## pristine bixbyite Y<sub>2</sub>O<sub>3</sub>(111) surface, ligand transfer O* + PCl3 → O-PCl2* + Cl*, which hands Cl to a top Y atom (originally bonded to 5 O), 1.94 nm² cell
r²SCAN+rVV10 results
remark: the ligand ends on another atom
r(Cl-Y) in the product, atoms meant to bond: 4.54 Å
length of the newly formed P-O bond in the product: 1.57 Å